First-principles data

hybrid DFT (HSE06) predicts that bridgmanite (magnesium metasilicate) has a lowest q = 0 optical phonon frequency ν_opt (minus sign if imaginary) of 179.2 cm^-1. rVV10 predicts that Bi4Sb2S3 (P-3m1) (+1.5% isotropic strain within the (0001) plane) has a lowest q = 0 optical phonon frequency ν_opt (minus sign if imaginary) of -67.87 cm^-1. DFT-PBEsol gives InAl5PAs5 (Pmm2) (at 2 GPa) a lowest q = 0 optical phonon frequency ν_opt (minus sign if imaginary) of 49.17 cm^-1, a lattice thermal conductivity at room temperature, averaged over x, y and z of 23.45 W/m·K and a direction-averaged lattice contribution to the thermal conductivity at room temperature with every element isotopically pure of 23.46 W/m·K. DFT-PBEsol gives ordered KMgAs0.5Sb0.5 (P4mm) a lowest q = 0 optical phonon frequency ν_opt (minus sign if imaginary) of 86.71 cm^-1, a lattice thermal conductivity at room temperature, averaged over x, y and z of 2.642 W/m·K, a 300 K lattice thermal conductivity (LTC) transverse to the c axis of 3.426 W/m·K and a direction-averaged lattice contribution to the thermal conductivity at room temperature with every element isotopically pure of 2.677 W/m·K. DFT (r2SCAN) gives Nb2B (R-3m) (using the Zr2B cell parameters) a lowest q = 0 optical phonon frequency ν_opt (minus sign if imaginary) of -89.22 cm^-1. DFT (r2SCAN) gives ordered Sn0.375Ge0.625 (P-4m2) (+0.75% isotropic strain within the (110) plane) a lowest q = 0 optical phonon frequency ν_opt (minus sign if imaginary) of 52.80 cm^-1. DFT (r2SCAN) gives Ba2RuInO6 (Fm-3m) (+0.5% isotropic strain within the (111) plane) (remark: not the ground state) a lowest q = 0 optical phonon frequency ν_opt (minus sign if imaginary) of 65.26 cm^-1. HISS gives Ti4IrAu (P4/mmm) a lowest q = 0 optical phonon frequency ν_opt (minus sign if imaginary) of 76.83 cm^-1. DFT-PBEsol gives Sr3Zn3BiAs2H3 (R3) (at 5 GPa) a lowest q = 0 optical phonon frequency ν_opt (minus sign if imaginary) of 75.06 cm^-1. AM05 predicts that Sc2ZnIn (Fm-3m) has a lowest q = 0 optical phonon frequency ν_opt (minus sign if imaginary) of 128.1 cm^-1. PET-OMat-S (machine-learned potential) gives Pd2P (Fm-3m) (using the Cu2P cell parameters) a lowest q = 0 optical phonon frequency ν_opt (minus sign if imaginary) of 216.6 cm^-1. DFT (r2SCAN) gives Sr3Al2As3P (C2) (+2.4% axial strain in the [100] direction) a lowest q = 0 optical phonon frequency ν_opt (minus sign if imaginary) of 58.79 cm^-1.